DFT results

Ga_As near the pseudomorphic In0.5Ga0.5As/InP(001) heterointerface, 3.8 angstroms inside the In0.5Ga0.5As from interface 1, at a site with 2 Ga and 2 In bonds by HSE06 (remark: one site in one model; shallow levels aren't counted) → stable charge with the Fermi level at the VBM of In0.5Ga0.5As 0.00 e, stable charge with the Fermi level at the CBM of In0.5Ga0.5As -1 e